Q: What does r²SCAN give for the (100) facet of CaMg2Cu2 intermetallic in No. 139 (8.3 Å thick)?
A: The vacuum work function is 3.58 eV.

Q: What does r²SCAN give for the (100) surface of BaMgAg in I4/mmm (7.1 Å film)?
A: The vacuum work function is 2.69 eV.

Q: What does HSE03 give for the (110) facet of ScZrRuFe intermetallic in No. 216 (8.9 Å thick) (remark: doubtful)?
A: The vacuum work function is 4.24 eV.

Task: estimate the HSE06 result for a (10-10) thin film of Y3CuAl5 intermetallic (≈12-Å-thick layer with the outermost Y substituted by La, indices in the ordered crystal's lattice basis).
Answer: vacuum work function 2.90 eV

Task: estimate the r²SCAN+rVV10 result for an ultrathin sheet of cobalt platinum selenide (CoPtSe4) in No. 12 (1-layer).
Answer: vacuum work function 5.76 eV

Q: What does r²SCAN give for the (100) surface of Sc2Cu2Zn in P4/mbm (3.5 Å film)?
A: The vacuum work function is 3.40 eV.

Task: estimate the vdW-DF-C09 result for the (110) facet of In3Ga2Sn2 intermetallic in No. 12 (9.1 Å thick).
Answer: vacuum work function 3.82 eV

Q: What does r²SCAN give for the (10-10) surface of Mg3PtAl3Ge2 in P-62m (17.5 Å film)?
A: The vacuum work function is 3.95 eV.